gaseous SiF3(NHtBu), name: (tert-butylamino)trifluorosilane by G0W0@ωB97X-D3(BJ)//ωB97X-D3(BJ) -> binding energy of occupied level 7 counted down from the HOMO, degenerate levels counted once 14.4 eV, binding energy of occupied level 8 counted down from the HOMO, degenerate levels counted once 15.1 eV, binding energy of occupied level 9 counted down from the HOMO, degenerate levels counted once 15.3 eV, binding energy of occupied level 10 counted down from the HOMO, degenerate levels counted once 15.6 eV, binding energy of occupied level 11 counted down from the HOMO, degenerate levels counted once 15.6 eV, binding energy of occupied level 12 counted down from the HOMO, degenerate levels counted once 16.2 eV
gaseous AsH2I, name: iodoarsine by G0W0@ωB97X-D3(BJ)//ωB97X-D3(BJ) (remark: not checked against measurements) -> binding energy of occupied level 7 counted down from the HOMO, degenerate levels counted once 22.1 eV